{"compound": "Ru2AlGe", "space_group": "Fm-3m", "system": "(331) surface", "method": "r2SCAN meta-GGA", "γ_surf [J/m2]": 2.24}
{"compound": "CuMg₂Zn₃", "space_group": "R3̄m", "system": "(202̄5) face", "method": "r2SCAN meta-GGA", "γ_surf [J/m2]": 1.26}
{"compound": "Ba₃CaFe₆La₂O₁₆", "space_group": "P4mm", "system": "(001) face, another cut", "method": "r²SCAN+U", "remark": "may be polar", "γ_surf [J/m2]": 1.44}
{"compound": "Ga₂Lu₂O₇Zn", "space_group": "P6₃mc", "system": "(112̄0) face", "method": "r2SCAN meta-GGA", "γ_surf [J/m2]": 1.19}
{"compound": "AsIr₂Rh₂Si₃", "space_group": "Pc", "system": "(101̄) face", "method": "r2SCAN meta-GGA", "γ_surf [J/m2]": 1.58}
{"compound": "Hf2Zr7N10", "space_group": "R-3m", "system": "(0001) surface", "method": "r2SCAN meta-GGA", "γ_surf [J/m2]": 0.48}
{"compound": "GaMg₂Rh", "space_group": "Fm3̄m", "system": "(211) face", "method": "r²SCAN+rVV10", "γ_surf [J/m2]": 1.10}
{"compound": "YB2C2", "space_group": "Pbam", "system": "(001) surface, another cut", "method": "r2SCAN meta-GGA", "γ_surf [J/m2]": 2.06}
{"compound": "SbTe3", "space_group": "P-3m1", "system": "(10-12) surface", "method": "r²SCAN+rVV10", "γ_surf [J/m2]": 0.29}
{"compound": "Co₂FeN₃", "space_group": "Imm2", "system": "(101) face", "method": "r2SCAN meta-GGA", "γ_surf [J/m2]": 1.35}
{"compound": "CuInSTe", "space_group": "Cc", "system": "(223̄) face", "method": "r²SCAN+rVV10", "γ_surf [J/m2]": 0.56}
{"compound": "AsCs₄O₃", "space_group": "R3̄m", "system": "(011̄2) face", "method": "r²SCAN+rVV10", "γ_surf [J/m2]": 0.21}
{"compound": "Nb₂PbTa₉", "space_group": "P4/nmm", "system": "(001) face", "method": "r2SCAN meta-GGA", "γ_surf [J/m2]": 0.18}
{"compound": "AlCa₃Sc₃Si₂", "space_group": "Fmmm", "system": "(001) face", "method": "r2SCAN meta-GGA", "γ_surf [J/m2]": 0.52}
{"compound": "Ac₂AlGaO₆", "space_group": "Fm3̄m", "system": "(210) face", "method": "r2SCAN meta-GGA", "γ_surf [J/m2]": 1.45}
{"compound": "GaNiSn", "space_group": "F4̄3m", "system": "(111) face, no spin", "method": "r2SCAN meta-GGA", "γ_surf [J/m2]": 0.99}
{"compound": "Ca₉Lu₂O₁₂", "space_group": "C2/m", "system": "(201̄) face", "method": "r2SCAN meta-GGA", "remark": "may be polar", "γ_surf [J/m2]": 1.37}
{"compound": "N₇Sc₈", "space_group": "Fm3̄m", "system": "(100) face", "method": "r2SCAN meta-GGA", "γ_surf [J/m2]": 1.33}
{"compound": "C₃Ti₂V₂", "space_group": "C2/m", "system": "(101) face", "method": "r2SCAN meta-GGA", "γ_surf [J/m2]": 2.31}
{"compound": "O₆TiW₂", "space_group": "P4₂/mnm", "system": "(210) face", "method": "r2SCAN meta-GGA", "γ_surf [J/m2]": 1.50}
{"compound": "CaNi4B", "space_group": "P6/mmm", "system": "(0001) surface, no spin", "method": "GGA-PBEsol", "γ_surf [J/m2]": 1.97}
{"compound": "Ba₂S₃Zn", "space_group": "Pnma", "system": "(001) face", "method": "r2SCAN meta-GGA", "γ_surf [J/m2]": 0.50}
{"compound": "K2NiF4-type calcium orthogermanate", "system": "(001) face", "method": "r2SCAN meta-GGA", "γ_surf [J/m2]": 0.99}
{"compound": "NbNi6Al", "space_group": "P4/mmm", "system": "(112) surface, no spin", "method": "r2SCAN meta-GGA", "γ_surf [J/m2]": 2.34}
{"compound": "Cl₂InTl", "space_group": "Fm3̄m", "system": "(111) face", "method": "r²SCAN+rVV10", "γ_surf [J/m2]": 0.28}
{"compound": "half-Heusler GeNiTi", "system": "(331) face, no spin", "method": "r²SCAN+rVV10", "remark": "may be polar", "γ_surf [J/m2]": 2.65}
{"compound": "Ga₃Ir₈Li₃Sn₅Ta₈", "space_group": "R3m", "system": "(0001) face", "method": "r2SCAN meta-GGA", "remark": "may be polar", "γ_surf [J/m2]": 1.94}
{"compound": "CrVO4-type thallium(III) phosphate", "system": "(111) face", "method": "r²SCAN+rVV10", "γ_surf [J/m2]": 0.89}
{"compound": "GeN₆Ti₂Zn₃", "space_group": "Cm", "system": "(110) face", "method": "r2SCAN meta-GGA", "remark": "may be polar", "γ_surf [J/m2]": 1.82}
{"compound": "Cd₇Sb₂Te₄", "space_group": "C2/c", "system": "(106) face", "method": "r²SCAN+rVV10", "γ_surf [J/m2]": 0.39}
{"compound": "yttrium nickelate", "space_group": "Pnma", "system": "(112̄) face", "method": "r2SCAN meta-GGA", "γ_surf [J/m2]": 1.46}
{"compound": "GeIn₂N₄Zn", "space_group": "I4̄2m", "system": "(110) face", "method": "r2SCAN meta-GGA", "γ_surf [J/m2]": 1.66}